Calculated properties

With r2SCAN molecular dynamics, we obtain for the recoil ejection of Hf from the surface of rearranged form of bare monoclinic HfO2(001) (kick along the outward normal to the Hf atom, which has 5 Hf-O bonds to the surface and lies 0.92 Å below the highest atom, 1.06 nm² cell at 0 K) (remark: not checked against measurements; may be off, as the trajectory didn't conserve energy well) an estimated outward translational kinetic energy of emitted HfO2 far from the surface, given a recoil of 15.09 eV of 0.81 eV.